Al4As3Sb (Pmm2), +0.5% biaxial strain in the (001) plane; MS1; energy relative to the unstrained cell: 0.415 meV/atom; mean in-plane stress, positive in tension: 0.551 GPa